When MgTe (magnesium telluride) [R3m, rhombohedral] is calculated with r2SCAN+rVV10, the me* in the ab plane is 0.20 m0 and the c-axis electron effective mass is 0.19 m0.

We ran r²SCAN on N2NaTa [R-3m, rhombohedral] and found that its me* in the ab plane is 0.56 m0 and its c-axis electron effective mass is 1.1 m0.

We ran r²SCAN on Cu4Hf7S16 [R3m, rhombohedral] and found that its me* in the ab plane is 0.44 m0 and its c-axis electron effective mass is 0.37 m0.

We ran r²SCAN on CuF6V [I4/mmm, tetragonal] and found that its me* in the ab plane is 0.83 m0.

When B10H4K4O19 [C2/c, monoclinic] is calculated with r²SCAN, the me* at 21° from [10−1] is 0.58 m0, the electron effective mass along the b axis is 0.62 m0 and the me* at 4° from [101] is 0.71 m0.

When ClHPu [R-3m, rhombohedral] is calculated with r2SCAN+rVV10, the me* in the ab plane is 8.6 m0.

When CsPrSiTe4 [P21/m, monoclinic] is calculated with r2SCAN+rVV10, the electron effective mass along the b axis is 0.32 m0, the me* at 5° from a is 0.61 m0 and the electron effective mass at 5° from the normal to the ab plane is 3.9 m0.

When F3KO2W [Imma, orthorhombic] is calculated with r²SCAN, the electron effective mass me* along the a direction is 2.8 m0, the electron effective mass along the b axis is 4.2 m0 and the c-axis electron effective mass is 7.9 m0.

When NpO8PbTe2 [C2/m, monoclinic] is calculated with r2SCAN+rVV10, the electron effective mass along the b axis is 1.5 m0 and the electron effective mass at 4° from the c axis is 37 m0.

We ran r²SCAN on NiSi64 [R-3m] and found that its me* in the ab plane is 0.42 m0 and its c-axis electron effective mass is 0.34 m0.

When C5H5N6NaO [P21/c] is calculated with r2SCAN+rVV10, the electron effective mass along the b axis is 7.1 m0, the electron effective mass at 2° from the c axis is 7.9 m0 and the electron effective mass at 2° from the normal to the bc plane is 49 m0.

When KLaS3Zn [Pnma, orthorhombic] is calculated with r²SCAN, the electron effective mass along the b axis is 0.72 m0, the electron effective mass me* along the a direction is 2.8 m0 and the c-axis electron effective mass is 4.8 m0.

When AgInS2 (AIS) [R-3m, rhombohedral] is calculated with r²SCAN, the me* in the ab plane is 0.25 m0 and the c-axis electron effective mass is 0.15 m0.

When AcAs2KLi2 [P-3m1, trigonal] is calculated with r2SCAN+rVV10, the me* in the ab plane is 0.55 m0 and the c-axis electron effective mass is 2.5 m0.

When MoO8TlW2 [P-3m1, trigonal] is calculated with r2SCAN+U, the me* in the ab plane is 1.3 m0 and the c-axis electron effective mass is 11 m0.

When CeI3O9 [P21/c, monoclinic] is calculated with r²SCAN, the electron effective mass at 12° from the normal to the bc plane is 7.3 m0, the electron effective mass along the b axis is 15 m0 and the electron effective mass at 12° from the c axis is 16 m0.

We ran r²SCAN on AgCuGa2Se4 [I-4] and found that its me* in the ab plane is 0.099 m0 and its c-axis electron effective mass is 0.088 m0.

We ran r²SCAN on CrLa2O6 [C2/c, monoclinic] and found that its electron effective mass along the b axis is 5.8 m0, its electron effective mass at 7° from the c axis is 16 m0 and its electron effective mass at 7° from the normal to the bc plane is 36 m0.

We ran r2SCAN+rVV10 on Cs2CuCl4 (cesium tetrachlorocuprate(II)) [Pnma, orthorhombic] and found that its electron effective mass along the b axis is 2.6 m0 and its c-axis electron effective mass is 10 m0.

We ran r2SCAN+U+rVV10 on MnSO4·5H2O [P-1] and found that its electron effective mass at 6° from the normal to the ab plane is 0.52 m0 and its electron mass transverse to that direction is 0.50 m0.

We ran r2SCAN+U+rVV10 on NiF3 (nickel trifluoride) [C2/m, monoclinic] and found that its electron effective mass along [101] is 2.3 m0 and its electron effective mass along the b axis is 5.1 m0.

When Ba2Se5Te [Cm, monoclinic] is calculated with r2SCAN+rVV10, the c-axis electron effective mass is 0.15 m0, the electron effective mass along the b axis is 0.30 m0 and the me* (⊥ bc) is 2.2 m0.

When MnF4 [I41md] is calculated with r2SCAN+U, the me* in the ab plane is 3.6 m0 and the c-axis electron effective mass is 16 m0.

When Ca2AsN3 [Cmce] is calculated with r²SCAN, the electron effective mass along the b axis is 0.56 m0, the c-axis electron effective mass is 0.92 m0 and the electron effective mass me* along the a direction is 1.1 m0.